Calculated properties

N2O adsorbed on W(110)
functional: rev-vdW-DF2
remark: this method missed its lab check; some starts fell apart, so it may be short-lived
adsorption energy (negative values indicate binding): -0.71 eV
energy of formation from NH3(g), H2O(g) and H2(g): 3.67 eV

a free-standing (110) film of 6 cation layers cut from tetragonal (P42/nmc) ZrO2, indexed on a 3.6 × 3.6 × 5.2 Å cell, with 2 × (O replaced by NH) on each face per 26 Å² cell
functional: r²SCAN on r²SCAN+rVV10 geometries
remark: not checked against measurements
polymorph energy of the bulk from which the slab was cut, measured from the monoclinic (P21/c) bulk: 79.8 meV per cation

bare monoclinic HfO2(-111), ordered monolayer of the sulfonic acid C8H18O3S (R-SO3H → RSO3* + H*, R = octyl, H* on a surface anion), 2.29 molecules per nm², 1 per cell
functional: rev-vdW-DF2
remark: not checked against measurements
reaction energy per molecule relative to the uncoated surface and gas-phase molecules (negative = favorable): -3.71 eV
areal reaction energy ΔE/A (uncoated surface and gas as reference, ΔE < 0 favorable): -8.5 eV/nm²

amorphous In-Zn-O with In:Zn = 5:1, O atom (bonded to 3 In; 2.77 Å from the defect) at an O vacancy (charge +2; the missing O was bonded to 3 In; nearest metals In at 2.0 Å, In at 2.3 Å, In at 2.7 Å, In at 3.2 Å and In at 3.3 Å)
functional: HSE06 on r²SCAN geometries
remark: such values missed their lab check; a learned potential made the glass
electric quadrupole coupling constant C_Q of the O-17 nucleus: 4.16 MHz

atomic N adsorbed on Si-terminated C49-TiSi2(021) (axes a < c < b)
functional: RPBE//rev-vdW-DF2
remark: the same calculation in rev-vdW-DF2 missed its lab check
E_form using NH3 gas and H2 gas as references: -0.05 eV

am-InGaZnO4 with a surface OH concentration of 6.9 per nm², surface Ga atom (bonded to 3 O, and to O of the adsorbate; 1.1 Å below the adsorbate-free surface's top heavy atom) beside the adsorbed product of the step O-GaMe2* + H2O → O-GaMe(OH)* + CH4 (earlier: GaMe3 binds at O-H and loses Me as CH4), areal coverage of 0.86 per square nanometer
functional: r²SCAN on r²SCAN+rVV10 geometries
remark: one small patch, and a learned potential made the glass; the surface is metastable, as it has a lower form; the product may have lower forms
Bader atomic charge q(Ga) in the electronic ground state: 1.91 e
QTAIM charge of Ga in the presence of the core hole, including the hole's charge: 2.31 e

N-substituted 3C-SiC (F-43m, 0.926% of the Si sublattice, dopant concentration 4.5×10²⁰ cm⁻³), ordered doping, neutral 3m-symmetry centers, lattice parameters constrained to those of the undoped r2SCAN crystal
functional: DFT (r2SCAN)
remark: not checked against measurements
interatomic distance from N averaged over its first nearest neighbors (1NN): 1.804 Å
shortest distance from N to an atom in its first coordination shell: 1.595 Å
maximum nearest-neighbor (NN) distance d_max of N: 2.433 Å
off-centre displacement of nitrogen: 0.34 Å
spin magnetic moment per dopant atom: 1 Bohr magnetons
average first-nearest-neighbor (1NN) distance at the host site prior to substitution: 1.887 Å

N2O/Ni(111) adsorption system
functional: detailed balance with unit sticking on r²SCAN+rVV10//rev-vdW-DF2
remark: the same calculation in rev-vdW-DF2 missed its lab check on binding energies
base-10 logarithm of the desorption rate constant in s⁻¹ at 200 °C: 6.4
base-10 logarithm of the desorption rate constant in s⁻¹ at 300 °C: 8.2
base-10 logarithm of the desorption rate constant in s⁻¹ at 400 °C: 9.4